amorphous Si3N4 with 4.3 NH2 and 4.3 NH per nm², reaction NH2* + phenol → OPh* + NH3, 1.16 nm² cell | HSE06-D3(BJ)//r²SCAN+rVV10 (remark: r2SCAN+rVV10 missed its lab check on barriers; its edge-sharing tetrahedra may be unusually reactive; one patch of a glass that a learned potential made; the slab has a lower form) | barrier height measured from the adsorbed state: 1.25 eV | transition-state energy referenced to the reactants at infinite separation: 0.07 eV
fragmentation of a free BrCl molecule into atomic bromine and the Cl⁻ anion upon electron capture | CCSD(T)//ωB97X-D3(BJ) (remark: not checked against measurements) | thermochemical threshold Eth(0 K): -1.41 eV
gas-phase dissociative electron attachment e⁻ + InH(NEt2) → In(NEt2)⁻ + H | r²SCAN-D4//ωB97X-D3(BJ) (remark: not checked against measurements) | thermochemical threshold Eth(0 K): 0.91 eV
TaBr5 + AlI3 → AlBrI3 + TaBr4 reaction with all species adsorbed on Al-terminated Al3Ta(110) | rev-vdW-DF2 (remark: further bonds break past the saddle) | Ta-Br bond length in the transition state (breaking bond): 3.29 Å | TS Br···Al distance (bond formation): 3.10 Å | magnitude of the TS imaginary frequency with the slab atoms held fixed: 42 1/cm | Q_ads^TS (Bader, net): -3.02 e | ZPE correction to the forward barrier: -0.01 eV
bare W(110), reaction Hf(NMe2)4 → C8H23HfN4* + H* (by C-H scission; Hf(NMe2)4 = tetrakis(dimethylamido)hafnium) at a full inhibitor layer of trimethoxy(propyl)silane (bound by Si(nPr)(OMe)3 → SiC5H13O2* + CH2O* + ½ H2; 2.0 per nm²), less one molecule per cell,, 1.48 nm² cell, gas at 10 Pa | transition-state theory on r²SCAN+rVV10 (remark: not checked against measurements; the reference layer relaxed to a lower form; with estimated vibrations) | lg(r_net / s⁻¹) per site, competing pathways excluded, T = 150 °C: 4.1 | lg(r_net / s⁻¹) per site, competing pathways excluded, T = 250 °C: 4.1 | lg(r_net / s⁻¹) per site, competing pathways excluded, T = 350 °C: 4.0
the reaction Mo(PF3)3* → Mo(PF3)2* + PF3* on Si-terminated tetragonal MoSi2(112) | harmonic transition-state theory on RPBE//rev-vdW-DF2 | lg(k_fwd/s⁻¹) at 200 °C: 6.1 | lg(k_fwd/s⁻¹) at 300 °C: 7.5 | lg(k_fwd/s⁻¹) at 400 °C: 8.5 | log10 of the reverse rate coefficient in s⁻¹ per surface site at 300 °C, for unit coverages of the reacting species: 8.0
gas-phase dissociative ionization e⁻ + MoCp(allyl) → MoCp⁺ + allyl + 2 e⁻ | PBE0-D3(BJ)//ωB97X-D3(BJ) (remark: not checked against measurements; a ground state's spin is unsure) | thermochemical threshold Eth(0 K): 9.40 eV
oxygen-vacancy–nitrogen complex near the interface of an amorphous SiO2 film on amorphous InGaZnO4, 1.2 Å from interface 2 on the amorphous InGaZnO4 side | hybrid DFT (HSE06) (remark: one site in one model; includes a wider rearrangement of the stack; this method missed its lab check) | (+2/0) charge transition level above the a-InGaZnO4 VBM: 1.28 eV